First-principles data

Q: What does ωB97X-D3(BJ) give for gaseous Ta(NtBu)Cl⁻ (doublet, anion of: (tert-butylimido)chlorotantalum)?
A: The distance between Ta and N is 1.793 Å, the distance between Ta and Cl is 2.440 Å and the Cl–Ta–N angle is 176 deg.

Q: What does ωB97X-D3(BJ) give for the product complex of the gas-phase ligand exchange Ta((CH3)3CN)(N(CH3)2)3 + Si2H6 → TaH((CH3)3CN)(N(CH3)2)2 + CH3N(CH3)SiH2SiH3 (spin multiplicity 1)?
A: The d(Ta–N) for the bond broken by the reaction is 2.38 Å, the Mayer bond order of the Ta–N bond broken in the reaction is 0.31, the d(Si–H) for the bond broken by the reaction is 2.91 Å, the Mayer bond order of the Si–H bond broken in the reaction is 0.00, the r_Ta–H (bond formed during the reaction) is 1.83 Å and the Mayer bond order for the tantalum–hydrogen bond established in the course of the reaction is 0.94.